When the Se(As) defect (site 2 of 3) in Al₅GaP₃As₃ [P1, no. 1] (site fraction 1/6) is calculated with SevenNet-0 (machine-learned potential), the energy of substitution is -0.44 eV.
We ran r²SCAN+D3(BJ) on the (110) surface of Sr2HfSiO6 [Fm-3m] (8.2 Å film) and found that its ionization potential is 5.32 eV.